First-principles data

[AMSET (r2SCAN's bands fitted to HSE06's, with spin-orbit coupling)] Cu2MgSiTe4 in I-42m, temperature: 300, bands: hse06, carriers: electrons, doping: 19: thermoelectric power from AMSET for 10¹⁹ electrons/cm³ at room temperature = -251 uV/K, peak n-type thermoelectric power factor S²σ at room temperature from AMSET = 22.0 μW/(cm K²), maximum n-type power factor along the best axis at room temperature (AMSET) = 24.8 μW/(cm K²), AMSET n-type PF_best/PF_worst at room temperature and the optimal doping for the best axis = 1.5, maximum figure of merit zT under electron doping at room temperature using an assumed lattice thermal conductivity = 0.51
[AMSET without the carriers' screening of phonons (r2SCAN's bands fitted to HSE06's, with spin-orbit coupling)] Zn2GeS4 in I-4, temperature: 300, bands: hse06, carriers: electrons, doping: 19: thermoelectric power from AMSET for 10¹⁹ electrons/cm³ at room temperature = -139 uV/K, peak n-type thermoelectric power factor S²σ at room temperature from AMSET = 2.5 μW/(cm K²), maximum n-type power factor along the best axis at room temperature (AMSET) = 2.7 μW/(cm K²), AMSET n-type PF_best/PF_worst at room temperature and the optimal doping for the best axis = 1.2, maximum figure of merit zT under electron doping at room temperature using an assumed lattice thermal conductivity = 0.07
[AMSET without the carriers' screening of phonons (r2SCAN's bands fitted to HSE06's, with spin-orbit coupling)] ottemannite Sn2S3 in Pnma, temperature: 300, bands: hse06, carriers: electrons, doping: 19: thermoelectric power from AMSET for 10¹⁹ electrons/cm³ at room temperature = -376 uV/K, peak n-type thermoelectric power factor S²σ at room temperature from AMSET = 15.2 μW/(cm K²), maximum n-type power factor along the best axis at room temperature (AMSET) = 21.9 μW/(cm K²), AMSET n-type PF_best/PF_worst at room temperature and the optimal doping for the best axis = 3.2, maximum figure of merit zT under electron doping at room temperature using an assumed lattice thermal conductivity = 0.36
[AMSET without the carriers' screening of phonons (r2SCAN's bands fitted to HSE06's, with spin-orbit coupling)] CaGeTe2 in R-3m, temperature: 300, bands: hse06, carriers: electrons, doping: 19: thermoelectric power from AMSET for 10¹⁹ electrons/cm³ at room temperature = -190 uV/K, peak n-type thermoelectric power factor S²σ at room temperature from AMSET = 6.3 μW/(cm K²), maximum n-type power factor along the best axis at room temperature (AMSET) = 8.3 μW/(cm K²), AMSET n-type PF_best/PF_worst at room temperature and the optimal doping for the best axis = 3.9, maximum figure of merit zT under electron doping at room temperature using an assumed lattice thermal conductivity = 0.13
[AMSET without the carriers' screening of phonons (r2SCAN's bands fitted to HSE06's, with spin-orbit coupling)] Cu2ZnGeTe2S2 in P1, temperature: 300, bands: hse06, carriers: electrons, doping: 19: thermoelectric power from AMSET for 10¹⁹ electrons/cm³ at room temperature = -236 uV/K, peak n-type thermoelectric power factor S²σ at room temperature from AMSET = 17.1 μW/(cm K²), maximum n-type power factor along the best axis at room temperature (AMSET) = 19.2 μW/(cm K²), AMSET n-type PF_best/PF_worst at room temperature and the optimal doping for the best axis = 1.3, maximum figure of merit zT under electron doping at room temperature using an assumed lattice thermal conductivity = 0.42
[AMSET without the carriers' screening of phonons (r2SCAN's bands fitted to HSE06's, with spin-orbit coupling)] SrCaSn in Pnma, temperature: 300, bands: hse06, carriers: electrons, doping: 19: thermoelectric power from AMSET for 10¹⁹ electrons/cm³ at room temperature = -177 uV/K, peak n-type thermoelectric power factor S²σ at room temperature from AMSET = 7.4 μW/(cm K²), maximum n-type power factor along the best axis at room temperature (AMSET) = 14.1 μW/(cm K²), AMSET n-type PF_best/PF_worst at room temperature and the optimal doping for the best axis = 5.4, maximum figure of merit zT under electron doping at room temperature using an assumed lattice thermal conductivity = 0.17
[AMSET without the carriers' screening of phonons (r2SCAN's bands fitted to HSE06's, with spin-orbit coupling)] Be4Te3Se in P-43m, temperature: 300, bands: hse06, carriers: electrons, doping: 19: thermoelectric power from AMSET for 10¹⁹ electrons/cm³ at room temperature = -251 uV/K, peak n-type thermoelectric power factor S²σ at room temperature from AMSET = 14.3 μW/(cm K²), maximum n-type power factor along the best axis at room temperature (AMSET) = 14.3 μW/(cm K²), AMSET n-type PF_best/PF_worst at room temperature and the optimal doping for the best axis = 1.0, maximum figure of merit zT under electron doping at room temperature using an assumed lattice thermal conductivity = 0.33
[AMSET without the carriers' screening of phonons (r2SCAN's bands fitted to HSE06's, with spin-orbit coupling)] In2TeSe4 in C2/m, temperature: 300, bands: hse06, carriers: electrons, doping: 19: thermoelectric power from AMSET for 10¹⁹ electrons/cm³ at room temperature = -189 uV/K, peak n-type thermoelectric power factor S²σ at room temperature from AMSET = 3.5 μW/(cm K²), maximum n-type power factor along the best axis at room temperature (AMSET) = 7.6 μW/(cm K²), AMSET n-type PF_best/PF_worst at room temperature and the optimal doping for the best axis = 6.3, maximum figure of merit zT under electron doping at room temperature using an assumed lattice thermal conductivity = 0.09
[AMSET, without screening, in r2SCAN with spin-orbit coupling] copper aluminium ditelluride in I-42d, temperature: 300, carriers: electrons, doping: 19: thermoelectric power from AMSET for 10¹⁹ electrons/cm³ at room temperature = -201 uV/K
[AMSET without the carriers' screening of phonons (r2SCAN's bands fitted to HSE06's, with spin-orbit coupling)] ordered InSe0.75S0.25 in Cm, temperature: 300, bands: hse06, carriers: electrons, doping: 19: thermoelectric power from AMSET for 10¹⁹ electrons/cm³ at room temperature = -97 uV/K, peak n-type thermoelectric power factor S²σ at room temperature from AMSET = 3.7 μW/(cm K²), maximum n-type power factor along the best axis at room temperature (AMSET) = 4.1 μW/(cm K²), AMSET n-type PF_best/PF_worst at room temperature and the optimal doping for the best axis = 1.2, maximum figure of merit zT under electron doping at room temperature using an assumed lattice thermal conductivity = 0.10
[AMSET without the carriers' screening of phonons (r2SCAN's bands fitted to HSE06's, with spin-orbit coupling)] LaGaSe2 in R-3m, temperature: 300, bands: hse06, carriers: electrons, doping: 19: thermoelectric power from AMSET for 10¹⁹ electrons/cm³ at room temperature = -337 uV/K, peak n-type thermoelectric power factor S²σ at room temperature from AMSET = 6.6 μW/(cm K²), maximum n-type power factor along the best axis at room temperature (AMSET) = 7.8 μW/(cm K²), AMSET n-type PF_best/PF_worst at room temperature and the optimal doping for the best axis = 1.9, maximum figure of merit zT under electron doping at room temperature using an assumed lattice thermal conductivity = 0.16